Calculated properties

crystal & symmetry & system & method & mean nearest-neighbour (NN) spacing [Å] & film thickness measured between the outermost atomic centers [Å] & minimum distance between any two atoms [Å] \\
\hline
Al2PAs & R3m & (11-20) surface, 7.9 Å film & GGA-PBEsol & 2.363 & 6.574 & 2.327 \\